{"compound": "ordered CuGa0.5Al0.5Te2", "space_group": "I-42m, no. 121", "system": "positive charge carriers (holes)", "method": "r2SCAN + SOC", "remark": "The undoped crystal's own electrons and holes change the coefficient by 10 μV/K or more up to 10¹⁸ per cm³ at 600 K and up to 10¹⁹ at 900 K, and the second set's often at heavier doping and lower temperature too. Those values, of which some even have their sign reversed, hang on the gap, and on giving electrons and holes the same relaxation time. r2SCAN usually makes a gap too narrow. HSE06 gives these bands a gap of 0.88 eV", "highest power factor over relaxation time (300 K) [×10¹⁰ W/(m K² s)]": 5.5, "highest power factor over relaxation time (600 K) [×10¹⁰ W/(m K² s)]": 22, "highest power factor over relaxation time (900 K) [×10¹⁰ W/(m K² s)]": 45}
{"compound": "cubic antiperovskite Ca3AsN", "system": "positive charge carriers (holes)", "method": "HSE06 + SOC", "highest power factor over relaxation time (300 K) [×10¹⁰ W/(m K² s)]": 4.5, "highest power factor over relaxation time (600 K) [×10¹⁰ W/(m K² s)]": 15, "highest power factor over relaxation time (900 K) [×10¹⁰ W/(m K² s)]": 30}
{"compound": "AgCdInS3", "space_group": "Cm, no. 8", "system": "positive charge carriers (holes)", "method": "r2SCAN + SOC", "remark": "The undoped crystal's own electrons and holes change the coefficient by 10 μV/K or more up to 10¹⁸ per cm³ at 600 K and up to 10¹⁹ at 900 K, and the second set's often at heavier doping and lower temperature too. Those values, of which some even have their sign reversed, hang on the gap, and on giving electrons and holes the same relaxation time. r2SCAN usually makes a gap too narrow. HSE06 gives these bands a gap of 1.25 eV", "highest power factor over relaxation time (300 K) [×10¹⁰ W/(m K² s)]": 13, "highest power factor over relaxation time (600 K) [×10¹⁰ W/(m K² s)]": 23, "highest power factor over relaxation time (900 K) [×10¹⁰ W/(m K² s)]": 31}
{"compound": "BaTa2O3(PO4)2", "space_group": "R-3m", "system": "electrons", "method": "r2SCAN + SOC", "highest power factor over relaxation time (with a coefficient of at least 100 microvolt per K, 300 K) [×10¹⁰ W/(m K² s)]": 4.7}
{"compound": "RbNaTiO3", "space_group": "C2/c", "system": "holes", "method": "r2SCAN + SOC", "highest power factor over relaxation time (300 K) [×10¹⁰ W/(m K² s)]": 23, "highest power factor over relaxation time (600 K) [×10¹⁰ W/(m K² s)]": 42, "highest power factor over relaxation time (900 K) [×10¹⁰ W/(m K² s)]": 51}
{"compound": "Al5P3S3", "space_group": "Pmm2, no. 25", "system": "positive charge carriers (holes)", "method": "HSE06 + SOC", "highest power factor over relaxation time (300 K) [×10¹⁰ W/(m K² s)]": 12, "highest power factor over relaxation time (600 K) [×10¹⁰ W/(m K² s)]": 21, "highest power factor over relaxation time (900 K) [×10¹⁰ W/(m K² s)]": 27}
{"compound": "AgRhF4", "space_group": "P2_1/c, no. 14", "system": "positive charge carriers (holes)", "method": "HSE06 + SOC", "highest power factor over relaxation time (300 K) [×10¹⁰ W/(m K² s)]": 8.2, "highest power factor over relaxation time (600 K) [×10¹⁰ W/(m K² s)]": 18, "highest power factor over relaxation time (900 K) [×10¹⁰ W/(m K² s)]": 23}
{"compound": "TiSnS3", "space_group": "Pnma", "system": "holes", "method": "HSE06 + SOC", "highest power factor over relaxation time (300 K) [×10¹⁰ W/(m K² s)]": 5.5, "highest power factor over relaxation time (600 K) [×10¹⁰ W/(m K² s)]": 12, "highest power factor over relaxation time (900 K) [×10¹⁰ W/(m K² s)]": 18}
{"compound": "CaLa2O4", "space_group": "Pnma, no. 62", "system": "positive charge carriers (holes)", "method": "r2SCAN + SOC", "highest power factor over relaxation time (300 K) [×10¹⁰ W/(m K² s)]": 7.6, "highest power factor over relaxation time (600 K) [×10¹⁰ W/(m K² s)]": 11, "highest power factor over relaxation time (900 K) [×10¹⁰ W/(m K² s)]": 14}
{"compound": "SnSiSe4", "space_group": "P-42c", "system": "electrons", "method": "r2SCAN + SOC", "remark": "The undoped crystal's own electrons and holes change the coefficient by 10 μV/K or more up to 10¹⁸ per cm³ at 900 K, and the second set's often at heavier doping and lower temperature too. Those values hang on the gap, and on giving electrons and holes the same relaxation time. r2SCAN usually makes a gap too narrow. HSE06 gives these bands a gap of 1.21 eV", "highest power factor over relaxation time (with a coefficient of at least 100 microvolt per K, 300 K) [×10¹⁰ W/(m K² s)]": 1.7, "highest power factor over relaxation time (with a coefficient of at least 100 microvolt per K, 600 K) [×10¹⁰ W/(m K² s)]": 8.7}
{"compound": "Rb2Ba3Cu2Sb2S10", "space_group": "C2/m, no. 12", "system": "n-type conduction", "method": "HSE06 + SOC", "highest power factor over relaxation time (300 K) [×10¹⁰ W/(m K² s)]": 9.9, "highest power factor over relaxation time (600 K) [×10¹⁰ W/(m K² s)]": 19, "highest power factor over relaxation time (900 K) [×10¹⁰ W/(m K² s)]": 22}
{"compound": "BaAl2Ge2", "space_group": "Pnma, no. 62", "system": "n-type conduction", "method": "r2SCAN + SOC", "remark": "The undoped crystal's own electrons and holes change the coefficient by 10 μV/K or more up to 10²⁰ per cm³ at 300 K, up to 10²⁰ at 600 K and up to 10²⁰ at 900 K, and the second set's often at heavier doping and lower temperature too. Those values hang on the overlap, and on giving electrons and holes the same relaxation time. r2SCAN can close a real gap. HSE06 gives these bands no gap", "highest power factor over relaxation time (300 K) [×10¹⁰ W/(m K² s)]": 4.2, "highest power factor over relaxation time (600 K) [×10¹⁰ W/(m K² s)]": 12, "highest power factor over relaxation time (900 K) [×10¹⁰ W/(m K² s)]": 21}
{"compound": "SrLa2WO7", "space_group": "P2_1/c, no. 14", "system": "n-type conduction", "method": "HSE06 + SOC", "remark": "The electrons are so heavy that they may hop rather than move in bands, which the calculation assumes", "highest power factor over relaxation time (300 K) [×10¹⁰ W/(m K² s)]": 7.0, "highest power factor over relaxation time (600 K) [×10¹⁰ W/(m K² s)]": 9.5, "highest power factor over relaxation time (900 K) [×10¹⁰ W/(m K² s)]": 9.6}
{"compound": "Ba8SrB6N12", "space_group": "Pm-3m", "system": "electrons", "method": "HSE06 + SOC", "highest power factor over relaxation time (300 K) [×10¹⁰ W/(m K² s)]": 9.1, "highest power factor over relaxation time (600 K) [×10¹⁰ W/(m K² s)]": 29, "highest power factor over relaxation time (900 K) [×10¹⁰ W/(m K² s)]": 50}
{"compound": "ZnSn2F6", "space_group": "P2_1/c, no. 14", "system": "positive charge carriers (holes)", "method": "HSE06 + SOC", "highest power factor over relaxation time (300 K) [×10¹⁰ W/(m K² s)]": 17, "highest power factor over relaxation time (600 K) [×10¹⁰ W/(m K² s)]": 26, "highest power factor over relaxation time (900 K) [×10¹⁰ W/(m K² s)]": 27}
{"compound": "zirconium trisulfide (ZrS3)", "space_group": "P2_1/m, no. 11", "system": "positive charge carriers (holes)", "method": "r2SCAN + SOC", "highest power factor over relaxation time (300 K) [×10¹⁰ W/(m K² s)]": 16, "highest power factor over relaxation time (600 K) [×10¹⁰ W/(m K² s)]": 37, "highest power factor over relaxation time (900 K) [×10¹⁰ W/(m K² s)]": 55}